The (010) surface of CsH2N (P21/m) (10.4 Å film) was studied in DFT (r2SCAN), where its calculated electronic band gap equals 2.23 eV.